Calculated properties

1. rhombohedral ZrTiN₂ [R3̄m], spin-orbit: if heavy: phonons alone in r²SCAN, at 300 K phonon-limited resistivity at 300 K in r2SCAN, with any correction for spin-orbit coupling 19.27 μΩ cm, mean free path of electrons at 300 K in r2SCAN, with any correction for spin-orbit coupling 3.7 nm
2. tetragonal Ca₂As₂O₇ [P4₁2₁2], temperature: 300: Boltzmann equation in PET-MAD, on a structure that the potential relaxed and DFT didn't share of the lattice thermal conductivity that is tunnelling between modes at 300 K by the Boltzmann equation in a learned potential 21.09 %, share of the heat-carrying phonons' scattering that is by four-phonon collisions at 300 K by the Boltzmann equation in a learned potential 10.9 %, free path beyond which half of the heat is carried at 300 K by the Boltzmann equation in a learned potential 23.6 nm, lattice thermal conductivity along a at 300 K by the Boltzmann equation in a learned potential 2.67 W/(m K), lattice thermal conductivity along b at 300 K by the Boltzmann equation in a learned potential 2.67 W/(m K), lattice thermal conductivity along c at 300 K by the Boltzmann equation in a learned potential 2.51 W/(m K)
3. TeO3 [R-3c]: MPB, on r²SCAN with the gap of HSE06 least pitch of two waveguides at 450 nm 667 nm
4. cubic Ta₆InSb [Pm3̄], (201) surface: PBEsol surface energy 2.25 J/m2